Formula	Space group	System	Theory	Theoretical electronic band gap [eV]
orthorhombic Zr2W3Ti3Si8	Pmm2	-	optB88-vdW	0.00
orthorhombic W3MoO12	Pmm2	-4.5% biaxial strain in the (001) plane, other dimensions held	HSE06@PBE	1.98
monoclinic Ga2Al2P3As	Cm	+1.5% uniaxial strain along [001]	TASK	2.10
orthorhombic ZrHf3O8	Cmmm	on the lattice of ZrTi3O8	HSE03	5.67